Computed values

PBEsol on rescaled r²SCAN geometries gives S bound to the N vacancy in TaN (P-62m, no. 189) (remark: not checked against measurements; the small cell strains the interstitial, raising its energy) a log10 of the vacancy-to-host-atom ratio at which half of the sulfur is trapped at 100 °C of -51.2, a log10 of the vacancy-to-host-atom ratio at which half of the sulfur is trapped at 400 °C of -28.2 and a log10 of the vacancy-to-host-atom ratio at which half of the sulfur is trapped at 800 °C of -17.5.